Computed values

Task: estimate the hybrid DFT (HSE06) result for MgAu2SiTe4 in I-42m.
Answer: ΔH_f -0.3 eV atom⁻¹

Q: What does LAK give for HfZr4Ag in P4/mmm (remark: doubtful: it includes the strain energy of another functional's geometry)?
A: The ΔH_f is 0.1 eV atom⁻¹.

Task: estimate the r2SCAN+rVV10 result for Sc3Pd2Ru in P4/mmm.
Answer: ΔH_f -0.9 eV atom⁻¹

Task: estimate the DFT (r2SCAN) result for LaAg2GaS4 in I-4.
Answer: ΔH_f -1.0 eV atom⁻¹

Task: estimate the DFT (r2SCAN) result for Cu3AuSn4Sb4 in P-43m.
Answer: ΔH_f 0.1 eV atom⁻¹

Q: What does DFT (PBEsol) give for MgSiO3 in P21/m (remark: doubtful: it includes the strain energy of another functional's geometry)?
A: The ΔH_f is -2.7 eV atom⁻¹.
In the lab, MgSiO3 (enstatite, Pbca) shows a formation enthalpy of -1548.9 kJ/mol (298 K).

Q: What does mBEEF give for Cd2SnSiP4 in I-4?
A: The ΔH_f is -0.2 eV atom⁻¹.

Q: What does PET-OMat-S+D3(BJ) (machine-learned potential) give for GaSbSe4 in P-42c?
A: The ΔH_f is -0.2 eV atom⁻¹.

Task: estimate the DFT (r2SCAN) result for Ti2Pt2SnSi in P-4m2.
Answer: ΔH_f -1.0 eV atom⁻¹

Task: estimate the hybrid DFT (HSE06) result for MgGa2 in R-3m.
Answer: ΔH_f 0.0 eV atom⁻¹
Experimentally, MgGa2 (phase not stated) has a formation enthalpy of -27.72 kJ/mol (derived from measured fusion and liquid mixing enthalpies, fusion and mixing calorimetry).

Q: What does optB88-vdW give for LuIr in P63/mmc?
A: The ΔH_f is -0.8 eV atom⁻¹.
Experiment gives LuIr (Pm-3m) a formation enthalpy of -171 kJ/mol (298 K, high temperature calorimetry).

Q: What does rVV10 give for Sb4Te4I3Cl in Cm?
A: The ΔH_f is -0.4 eV atom⁻¹.

Task: estimate the r2SCAN+SOC result for TaNb2VN4 in Pmm2.
Answer: ΔH_f -1.3 eV atom⁻¹

Q: What does DFT (PBEsol) give for SrSnSO6 in P312?
A: The ΔH_f is -1.7 eV atom⁻¹.

Task: estimate the LAK result for Zr3RhGa5 in P-62m (remark: doubtful: it includes the strain energy of another functional's geometry).
Answer: ΔH_f -0.7 eV atom⁻¹

Q: What does r2SCAN+rVV10 give for Ge2Ga2Se5 in R3m?
A: The ΔH_f is -0.4 eV atom⁻¹.

Q: What does r2SCAN+SOC give for W2Mo4C5Si in P3m1?
A: The ΔH_f is -0.1 eV atom⁻¹.

Q: What does rev-vdW-DF2 give for BaGa3Si in I4mm (remark: doubtful: it includes the strain energy of another functional's geometry)?
A: The ΔH_f is -0.4 eV atom⁻¹.

Q: What does DFT (PBEsol) give for SrPdSi3 in I4mm?
A: The ΔH_f is -0.6 eV atom⁻¹.

Q: What does r2SCAN+D3(BJ) give for ZrTa3SiGe3Te4 in Cm?
A: The ΔH_f is -0.5 eV atom⁻¹.

Task: estimate the vdW-DF-cx result for ScFeGa5 in P4/mmm.
Answer: ΔH_f -0.4 eV atom⁻¹

Q: What does AM05 give for BaPdHgIn in R3m?
A: The ΔH_f is -0.4 eV atom⁻¹.

Task: estimate the PET-OMAD-S+D3(BJ) (machine-learned potential) result for MgZn2PBr3 in Pm.
Answer: ΔH_f -0.9 eV atom⁻¹

Task: estimate the r2SCAN+D4 result for K5H4Cl in Immm (remark: doubtful: it includes the strain energy of another functional's geometry).
Answer: ΔH_f -0.7 eV atom⁻¹

Q: What does OFR2 give for Ti2RhSi2 in P4/mbm (remark: doubtful: it includes the strain energy of another functional's geometry)?
A: The ΔH_f is -0.9 eV atom⁻¹.

Task: estimate the PET-OMat-S (machine-learned potential) result for Y2ScAg in P4mm.
Answer: ΔH_f -0.1 eV atom⁻¹

Q: What does PET-MAD-S 1.6 (machine-learned potential) give for Sr4Sc4In3Ga in I4mm?
A: The ΔH_f is -0.5 eV atom⁻¹.

Task: estimate the DFT (r2SCAN) result for Hf3Cu2Ag in Cmm2.
Answer: ΔH_f -0.1 eV atom⁻¹

Task: estimate the DFT (r2SCAN) result for MgCu2SiSeTe3 in Cm.
Answer: ΔH_f -0.4 eV atom⁻¹

Q: What does DFT (PBEsol) give for MgAl2Te4 in I-4?
A: The ΔH_f is -0.5 eV atom⁻¹.

Task: estimate the DFT (PBEsol) result for Ag7Si in Fm-3m.
Answer: ΔH_f 0.1 eV atom⁻¹

Q: What does DFT (r2SCAN) give for K2Na2SeTe in P4mm?
A: The ΔH_f is -1.2 eV atom⁻¹.